The (100) surface of Y₃SiH₄ in P4/mmm was studied in DFT-r2SCAN, where its work function equals 2.13 eV. Within DFT-r2SCAN, the (114) surface of Mn₄Ir₃Ga in I4̄m2 is found to have a work function of 4.75 eV. The (107) surface of Fe₃Co₄ in I4/mmm was studied in DFT-r2SCAN, where its work function equals 4.90 eV. Within DFT-r2SCAN, the (106) surface of Y₂Fe₃CoSi₄ in P4/nmm is found to have a work function of 3.94 eV. The (001) surface of TiNb₅C₄ in C2/m was studied in DFT-r2SCAN, where its work function equals 3.26 eV. The (0001) surface of MnPdGa in P6₃/mmc was studied in DFT-r2SCAN, where its work function equals 3.68 eV. Within DFT-r2SCAN, the (110) surface of WP in I41md is found to have a work function of 4.68 eV. The (100) surface of Ti₅Fe₆Ga in Cmmm (non-spin-polarized) was studied in DFT-r2SCAN, where its work function equals 4.60 eV. Within DFT-r2SCAN, the (301) surface of Mg2Pd6Pt in P42/mnm is found to have a work function of 4.78 eV. The (201) surface of Nb₆BiSb in Pm3̄ was studied in DFT-r2SCAN, where its work function equals 4.10 eV. Within DFT-r2SCAN, the (112̄0) surface of D019 Fe₃Sn is found to have a work function of 4.15 eV. Within DFT-r2SCAN, the (211) surface of NaIn₃ in Pnma is found to have a work function of 3.73 eV.